First-principles data

Crystal & Space group & Functional & Result \\
\hline
TiGeSb & P4/nmm, #129 & PBEsol + spin-orbit coupling & superconducting critical temperature T$_{c}$ at μ* = 0.10 0.00 K; superconducting critical temperature T$_{c}$ at μ* = 0.16 0.00 K \\
Ba$_{3}$Hf$_{2}$O$_{7}$ & I4/mmm, #139 & r2SCAN meta-GGA & specific isochoric heat capacity c$_{v}$ at T = 298 K 0.288 J/g·K \\